First-principles data

Crystal	Case	Method	Remark	Density of states within about 0.2 eV of the Fermi level [states/eV per atom]
BaPdSn3	(100) film, thickness ~10 Å, Au replacing the outermost Pd atoms	HISS+SOC	doubtful	0.230